Calculated properties

We ran r²SCAN on a Pt_Si center in 4H-SiC (at the h site of Si, total magnetic moment 1 μ_B for q = +1 and 2 μ_B for q = 0) (remark: the spin is unsure; such values missed their lab check) and found that its structural relaxation energy of the q = +1 state from the atomic positions of the q = 0 state is 0.26 eV, its electron–phonon coupling strength (Huang–Rhys factor) in charge state +1, from the geometry of charge state 0 is 4.1, its effective mode energy in charge state +1, one-dimensional +1/0 configuration coordinate is 50 meV, its structural relaxation energy of the q = 0 state from the atomic positions of the q = +1 state is 0.27 eV, its electron–phonon coupling strength (Huang–Rhys factor) in charge state 0, from the geometry of charge state +1 is 4.1 and its effective mode energy in charge state 0, one-dimensional +1/0 configuration coordinate is 54 meV. When a N_i center in InAs is calculated with HSE (remark: a lower state may be missing; unreliable, as a larger cell changes the relaxation energy greatly; this method missed its lab check on levels), the reorganization energy for hole capture by the q = 0 defect is 0.30 eV and the average phonon energy for hole capture in charge state 0 is 25 meV. When a Ga_Al center in alpha-Al2O3 in R-3c, No. 167 (N↑ − N↓ equivalent to 1 μB at q = -1 and 0 μB at q = -2) is calculated with DD-r2SCAN (remark: one charge is never the lowest (negative U); such values missed their lab check), the structural relaxation energy of the q = -1 state from the atomic positions of the q = -2 state is 1.81 eV, the electron–phonon coupling strength (Huang–Rhys factor) in charge state -1, from the geometry of charge state -2 is 39, the effective mode energy in charge state -1, one-dimensional -1/-2 configuration coordinate is 40 meV, the structural relaxation energy of the q = -2 state from the atomic positions of the q = -1 state is 1.77 eV, the electron–phonon coupling strength (Huang–Rhys factor) in charge state -2, from the geometry of charge state -1 is 39 and the effective mode energy in charge state -2, one-dimensional -1/-2 configuration coordinate is 39 meV. When Li on In's site in bixbyite In2O3 in Ia-3 (on the In site with 6 O neighbours at a mean 2.19 Å, net spin 1 μB at charge +1 and 0 μB at charge 0) is calculated with r²SCAN (remark: the same atoms are lower as another defect; from an extrapolated curve; such values missed their lab check), the structural relaxation energy of the q = +1 state from the atomic positions of the q = 0 state is 0.81 eV and the electron–phonon coupling strength (Huang–Rhys factor) in charge state +1, from the geometry of charge state 0 is 23. We ran HISS on a Pt_Si center in zinc-blende SiGe (alloy with ordered site occupancy, spin-only moment 1 μ_B at charge state -1, 0 μ_B at charge state -2) (remark: the same atoms are lower as another defect; the spin is unsure; such values missed their lab check) and found that its structural relaxation energy of the q = -1 state from the atomic positions of the q = -2 state is 0.18 eV, its electron–phonon coupling strength (Huang–Rhys factor) in charge state -1, from the geometry of charge state -2 is 15, its effective mode energy in charge state -1, one-dimensional -1/-2 configuration coordinate is 12 meV, its structural relaxation energy of the q = -2 state from the atomic positions of the q = -1 state is 0.13 eV, its electron–phonon coupling strength (Huang–Rhys factor) in charge state -2, from the geometry of charge state -1 is 13 and its effective mode energy in charge state -2, one-dimensional -1/-2 configuration coordinate is 10 meV. When a W_i center in GaN (N↑ − N↓ equivalent to 1 μB at q = +5 and 0 μB at q = +4) is calculated with HISS (remark: an unsure charge correction; such values missed their lab check), the structural relaxation energy of the q = +5 state from the atomic positions of the q = +4 state is 0.73 eV, the electron–phonon coupling strength (Huang–Rhys factor) in charge state +5, from the geometry of charge state +4 is 17, the effective mode energy in charge state +5, one-dimensional +5/+4 configuration coordinate is 39 meV, the structural relaxation energy of the q = +4 state from the atomic positions of the q = +5 state is 0.73 eV, the electron–phonon coupling strength (Huang–Rhys factor) in charge state +4, from the geometry of charge state +5 is 16 and the effective mode energy in charge state +4, one-dimensional +5/+4 configuration coordinate is 40 meV. When N on Al's site in wurtzite AlN in P63mc (net spin 1 μB at charge -1 and 2 μB at charge -2) is calculated with HISS (remark: such values missed their lab check), the structural relaxation energy of the q = -1 state from the atomic positions of the q = -2 state is 1.50 eV. We ran HSE on a B_Si center in α-quartz SiO2 in P3221, No. 154 (spin magnetic moments of 2 and 1 μB in charge states +1 and 0, respectively, metastable in charge state 0) (remark: the same atoms are lower as another defect; from an extrapolated curve; such values missed their lab check) and found that its structural relaxation energy of the q = +1 state from the atomic positions of the q = 0 state is 0.96 eV and its electron–phonon coupling strength (Huang–Rhys factor) in charge state +1, from the geometry of charge state 0 is 25. We ran HISS on Cu on Hf's site in HfZrO4 in Pc (net spin 3 μB at charge 0 and 2 μB at charge -1) (remark: the same atoms are lower as another defect; the spin is unsure; a lower electronic state was found; such values missed their lab check) and found that its structural relaxation energy of the q = 0 state from the atomic positions of the q = -1 state is 1.35 eV, its electron–phonon coupling strength (Huang–Rhys factor) in charge state 0, from the geometry of charge state -1 is 43, its effective mode energy in charge state 0, one-dimensional 0/-1 configuration coordinate is 27 meV, its structural relaxation energy of the q = -1 state from the atomic positions of the q = 0 state is 1.23 eV, its electron–phonon coupling strength (Huang–Rhys factor) in charge state -1, from the geometry of charge state 0 is 37 and its effective mode energy in charge state -1, one-dimensional 0/-1 configuration coordinate is 28 meV. When Se_Si-V_Si in Si (N↑ − N↓ equivalent to 2 μB at q = 0 and 1 μB at q = -1) is calculated with HSE (remark: the spin is unsure; such values missed their lab check), the structural relaxation energy of the q = 0 state from the atomic positions of the q = -1 state is 0.20 eV, the electron–phonon coupling strength (Huang–Rhys factor) in charge state 0, from the geometry of charge state -1 is 11, the effective mode energy in charge state 0, one-dimensional 0/-1 configuration coordinate is 18 meV, the structural relaxation energy of the q = -1 state from the atomic positions of the q = 0 state is 0.17 eV, the electron–phonon coupling strength (Huang–Rhys factor) in charge state -1, from the geometry of charge state 0 is 9.9 and the effective mode energy in charge state -1, one-dimensional 0/-1 configuration coordinate is 17 meV. When a Ni_C center in C in Fd-3m, No. 227 (N↑ − N↓ equivalent to 2 μB at q = 0 and 3 μB at q = -1) is calculated with r²SCAN (remark: the spin is unsure; such values missed their lab check), the structural relaxation energy of the q = 0 state from the atomic positions of the q = -1 state is 0.16 eV, the electron–phonon coupling strength (Huang–Rhys factor) in charge state 0, from the geometry of charge state -1 is 3.2, the effective mode energy in charge state 0, one-dimensional 0/-1 configuration coordinate is 49 meV, the structural relaxation energy of the q = -1 state from the atomic positions of the q = 0 state is 0.18 eV, the electron–phonon coupling strength (Huang–Rhys factor) in charge state -1, from the geometry of charge state 0 is 3.6 and the effective mode energy in charge state -1, one-dimensional 0/-1 configuration coordinate is 50 meV. We ran DD-r2SCAN on a Mg_Hf center in monoclinic HfO2 (N↑ − N↓ equivalent to 0 μB at q = 0 and 1 μB at q = -1) (remark: one charge is never the lowest (negative U); from an extrapolated curve; such values missed their lab check) and found that its structural relaxation energy of the q = 0 state from the atomic positions of the q = -1 state is 2.82 eV.